Calculated properties

crystal, case, functional, remark, result
a free-standing (101) film of 5 cation layers cut from tetragonal (P42/nmc) ZrO2, "indexed on a 3.6 × 3.6 × 5.2 Å cell, with 4 × (O replaced by NH) on each face per 45 Å² cell", one-shot HSE06 on r2SCAN+rVV10 orbitals and geometries, not checked against measurements; sensitive to the arrangement of H; the k-mesh can miss a band edge, mean IE of the two faces 5.71 eV; E_vac − E_CBM averaged over both faces 0.93 eV; calculated energy band gap (counting any surface states) 4.79 eV
vacuum-separated Hf0.5Zr0.5O2 (101) slab containing 3 cation planes and constructed from the tetragonal structure (space group P42/nmc), "4 H2O adsorbed on each side of the slab per 45 Å² cell, Hf and Zr on alternating planes, indexed to a 3.6 × 3.6 × 5.2 Å bulk cell", HSE06 on r2SCAN+rVV10 geometries, this method missed its lab check; it may have no barrier to the lower form; sensitive to the arrangement of H; only metastable; the k-mesh can miss a band edge, ionisation energy from the bulk band edge (face with the higher vacuum level) 6.55 eV; IE from the bulk valence band edge (lower-E_vac face) 6.51 eV